SbBNAs [R3m] by PBE+D3(BJ) (remark: doubtful) → density of states within about 0.2 eV of the Fermi level 0.229 states/eV per atom, mean Fermi velocity 10.85 10⁵ m/s
Ba2TaRuO6 [P4/mmm] by LDA → density of states within about 0.2 eV of the Fermi level 0.402 states/eV per atom, spin polarisation near the Fermi level -8.58 %, largest spin moment on one atom 0.325 μB
δ-WN [P-6m2] by PBEsol → density of states within about 0.2 eV of the Fermi level 0.517 states/eV per atom, mean Fermi velocity 7.013 10⁵ m/s
CrCoAs [P4/nmm], +3% (001) biaxial strain by LDA → density of states within about 0.2 eV of the Fermi level 1.160 states/eV per atom, spin polarisation near the Fermi level 62.63 %, largest spin moment on one atom 1.845 μB, energy relative to the unstrained cell 23.64 meV/atom, mean in-plane stress, positive in tension 9.620 GPa
ordered Sn0.25Si0.25Ge0.5 [R-3m], +2.25% (0001) biaxial strain by PBE → density of states within about 0.2 eV of the Fermi level 0.145 states/eV per atom, energy relative to the unstrained cell 8.120 meV/atom, mean in-plane stress, positive in tension 2.216 GPa
RuNbN2 [P4/mmm] by PBEsol → density of states within about 0.2 eV of the Fermi level 0.553 states/eV per atom, mean Fermi velocity 3.940 10⁵ m/s
V3Sb2Se3 [P-62m], under uniaxial strain of -1.2% in the [0001] direction by LDA → density of states within about 0.2 eV of the Fermi level 0.784 states/eV per atom, spin polarisation near the Fermi level 51.70 %, largest spin moment on one atom 1.467 μB
W3Mn [R-3m] by LDA → density of states within about 0.2 eV of the Fermi level 0.802 states/eV per atom, mean Fermi velocity 4.735 10⁵ m/s, spin polarisation near the Fermi level 28.41 %, largest spin moment on one atom 1.179 μB